Simulation summary

Formula & Symmetry & Theory & Remark & Result \\
\hline
AsBiSSn & Pmm2, #25 & r2SCAN+rVV10 & - & Vzz at the As nucleus 1.20 ×10²¹ V/m²; As-site field-gradient asymmetry parameter 0.58; As quadrupolar coupling constant CQ (absolute value) 9.03 MHz; highest zero-field quadrupole resonance frequency of the As nuclei 4.76 MHz; Vzz at the S nucleus -1.52 ×10²¹ V/m²; S-site field-gradient asymmetry parameter 0.81 \\
Cl6LiRb2U & Fm-3m, #225 & hybrid DFT (HSE06) & - & calculated energy band gap 2.9 eV \\
Rh6Ti5Zn & Immm, #71 & DFT (r2SCAN) & - & optical dielectric constant (real part, 633 nm) 6.8; imaginary part of the dielectric constant at a wavelength of 633 nm 18 \\
Ga10IrLa2 & I4/mmm, #139 & DFT (r2SCAN) & - & unscreened Drude plasma energy 3.68 eV; minimum unscreened plasma energy over polarizations 2.88 eV; energy of the lowest plasmon mode 13.97 eV; −ε1/ε2 at 633 nm 0.03; solar energy absorption of an opaque layer 38 %; visible light transmittance of a 10 nm film 16 % \\
C8H24N2O4S & P42/nmc & r2SCAN+rVV10 & - & B/G ratio 2.54; longitudinal sound velocity vL 4.68 km/s; transverse sound velocity 2.38 km/s; vm 2.66 km/s; Debye temperature θD 404 K; theoretical minimum κL 1.4 W m-1 K-1 \\
Pd4Sc5Y & P4/mmm, #123 & DFT (r2SCAN) & - & average volume of yttrium atoms by Bader partitioning 29.2 Å^3; average volume of scandium atoms by Bader partitioning 13.4 Å^3; average volume of palladium atoms by Bader partitioning 26.1 Å^3 \\
CuK4NaO2S & P4/mmm, #123 & r2SCAN+rVV10 & - & splitting of the top two valence bands 0.00 eV \\
GdIrI6 & C2 & r2SCAN+rVV10 shifted to the HSE06 gap & - & RI at 589 nm (close to the ab-plane normal) 2.46; 589 nm refractive index along an indicatrix axis inclined at 6° to a 2.56; index of refraction along b at a wavelength of 589 nm 2.57 \\
NiSn3 & P63/m, #176 & DFT (r2SCAN) & - & Fermi-level density of states g(EF) in the presence of SOC 0.35 per eV per atom \\
Ca2RhSi3 & Fmmm, #69 & DFT (r2SCAN) & - & optical dielectric constant (real part, 633 nm) -0.48; imaginary part of the dielectric constant at a wavelength of 633 nm 12 \\
HoNa4Sc3Se8 & R-3m, #166 & r2SCAN shifted to the HSE06 gap & 4f levels left out & calculated optical absorption onset relative to Eg 0.71 eV; E_onset (direct absorption, α = 10/μm) 3.13 eV; linear absorption coefficient (direct transitions, 589 nm) 0.00 per μm; limiting efficiency of a 0.5-micrometre-thick solar cell based on the direct absorption spectrum 5.4 % \\
Cr3CsO8 & Pnma, #62 & r2SCAN+U & - & energy separation to the next valence band of the same spin 0.00 eV \\